Calculated properties

Formula  System  Functional  Remark  Result
a-InGaZnO4 (low density, 4.75 g/cc)  O atom (bonded to 2 In and 1 Ga; 3.32 Å from the defect) at interstitial H (charge -1; as H on metal; nearest metals Zn at 1.7 Å, In at 1.9 Å, In at 3.4 Å, Zn at 3.5 Å and Ga at 3.5 Å)  LAK on r2SCAN geometries  such values missed their lab check; a learned potential made the glass; usually not the lowest form at this charge; includes a lasting rearrangement of the glass  ¹⁷O NMR quadrupolar coupling parameter C_Q -4.95 MHz
gaseous BaH2  name: barium dihydride  ωB97M-V without VV10//ωB97X-D3(BJ)  -  magnitude of the dipole moment 7.20 D
freestanding 6-cation-layer (001) slab cleaved from bulk C2/m β-Ga2O3  12.2 × 3.0 × 5.8 Å cell setting, 2×1 lateral supercell, uptake of 5 H2O per 37 Å² of each surface  r2SCAN+rVV10  not checked against measurements; some molecules are loosely bound and turn easily; sensitive to the arrangement of H; the k-mesh can miss a band edge  χ (bulk CBM, two-surface average) 5.29 eV
5-layer stack of MoS2 in AbA CaC BcB AbA BaB stacking  stacking sequence read from the bottom up, capital letters denote anions  rev-vdW-DF2  not checked against measurements  site-averaged electrostatic potential difference φ_2 − φ_1 (layers indexed bottom to top) 71.4 mV; site-averaged electrostatic potential difference φ_3 − φ_2 (layers indexed bottom to top) 63.2 mV; site-averaged electrostatic potential difference φ_4 − φ_3 (layers indexed bottom to top) 61.5 mV; site-averaged electrostatic potential difference φ_5 − φ_4 (layers indexed bottom to top) -9.0 mV
third transition state in the aqueous cleavage of the Ge-O bond of Ge(OH)2F-OSiH3 (a cluster model of SiGe's oxide) by F⁻  3 further explicit waters, etchant at 1 mol/L, associative path; at this point: 2 H transfers  B3LYP-D4/C-PCM  -  r(Ge–O_leaving) 1.992 Å; absolute value of the imaginary frequency 599 1/cm
amorphous In-Ga-Zn-O (In:Ga:Zn = 1:4:1)  O atom (neighbours Ga at 1.86 Å (which has 4 O), In at 2.12 Å (3 O), In at 2.17 Å (6 O); 3.28 Å from the defect) at an O vacancy (charge +1; the missing O was bonded to 1 In and 2 Ga; nearest metals In at 1.6 Å, Ga at 2.6 Å, Ga at 3.1 Å, Zn at 3.3 Å and Ga at 3.4 Å)  LAK on r2SCAN geometries  a learned potential made the glass; this form is never the stable one in HSE06  s-like net spin within the atom's PAW radius 0.006 electrons; p-projected spin density integrated over the atomic PAW sphere 0.049 electrons
additional sodium atom in the amorphous SrTiO3 matrix  EF at midgap  DD-PBE0 on r2SCAN geometries  not checked against measurements; a learned potential made the glass  stable charge state q 1 e
the reaction WCl* → W* + Cl* on W(110)  -  rev-vdW-DF2  this method puts whole depositions too far uphill  surface reaction energy ΔE, each adsorbate in its own cell -0.03 eV